Q: What does r2SCAN meta-GGA give for GaZnAu₂Mg in P3m1?
A: The unscreened plasma energy of free electrons is 6.24 eV, the lowest plasmon is 10.91 eV, the plasmonic quality −ε1/ε2 at 633 nm is 0.12, the sunlight absorbed by an opaque piece is 38 %, the daylight through a 10 nm film is 20 % and the width of hyperbolic range is 0.00 eV.